{"formula": "trigonal Cu21Mn3Si3O12(PO4)5", "sg": "P3", "case": "temperature: 300", "xc": "self-consistent phonons (a learned potential corrected by r²SCAN, on DFT's structure as the potential relaxed it when warm)", "lowest static mode wavenumber in the superlattice at room temperature from SCPH using an r2SCAN-corrected machine-learned force field [cm^-1]": 17, "lowest static phonon frequency among unit-cell-doubling modes at room temperature from SCPH using an r²SCAN-corrected interatomic potential [cm^-1]": 26, "static-limit frequency of the softest q = 0 optical phonon at room temperature from SCPH with a machine-learned force field corrected to r²SCAN [cm^-1]": 24, "static frequency of the softest zone-centre optic mode, when that mode is polar, from SCPH at room temperature using an r²SCAN-corrected interatomic potential [cm^-1]": 24, "anharmonicity measure σ including zero-point motion at room temperature from SCPH with an r2SCAN-corrected potential": 0.26, "mean atomic volume at room temperature by SCPH with an r²SCAN-corrected machine-learned force field [Å³/atom]": 11.82}